Simulation summary

orthorhombic PdSe₂ | r2SCAN+rVV10 | density 6.69 g/cm³ | energy above competing phases 9 meV/atom | cohesive energy 3.60 eV/atom | states at Fermi level 0.04 per eV per atom; vs experiment: density 6.77 g/cm³ (distorted pyrite-type orthorhombic)
monoclinic Sr₃Al₂As₄ (C2/c, #15) | r2SCAN+rVV10 | density 4.27 g/cm³ | energy above competing phases -42 meV/atom | cohesive energy 4.01 eV/atom; vs experiment: density 4.259 g/cm³ (monoclinic, 200 K, from X-ray cell)
HfCoGe (P-62m) | r²SCAN | density 11.31 g/cm³ | energy above competing phases -70 meV/atom | cohesive energy 5.62 eV/atom | states at Fermi level 0.24 per eV per atom
Sr5Mg10Al2N12 (Amm2), no spin | r2SCAN+rVV10 | density 3.66 g/cm³ | cohesive energy 4.15 eV/atom
Rh2IrH2 (I4/mmm) | PBEsol | density 14.46 g/cm³ | states at Fermi level 1.18 per eV per atom
tetragonal SrPd₂Cd₂ (I4/mmm, #139) | r²SCAN | density 7.44 g/cm³ | cohesive energy 2.87 eV/atom | states at Fermi level 0.341 per eV per atom
rhombohedral NbB₂ (R3̄m, #166) | r²SCAN | density 6.56 g/cm³ | energy above competing phases 32 meV/atom | cohesive energy 6.99 eV/atom | states at Fermi level 0.22 per eV per atom; vs experiment: NbB2 (P6/mmm): cohesive energy 480.3 kcal/mol (derived from formation enthalpy at 298 K); NbB2 (hexagonal, P6/mmm): density 6.98 g/cm³
trigonal K₂C₆Te (P3̄m1, #164) | r2SCAN+rVV10 | density 2.87 g/cm³ | cohesive energy 5.89 eV/atom | states at Fermi level 0.319 per eV per atom
In3AsTe2I2 (P3m1) | r2SCAN+rVV10 | density 5.28 g/cm³ | energy above competing phases 19 meV/atom | cohesive energy 2.83 eV/atom
NH3OF4 (R3) | r2SCAN+rVV10 | density 1.40 g/cm³ | energy above competing phases 39 meV/atom | cohesive energy 3.27 eV/atom
AgBiTeI2 (P3m1) | vdW-DF3-opt2 | density 6.30 g/cm³ | energy above competing phases 29 meV/atom
orthorhombic Zr₂HI₆ (Amm2, #38) | optB86b-vdW | density 5.09 g/cm³ | energy above competing phases 35 meV/atom | states at Fermi level 0.15 per eV per atom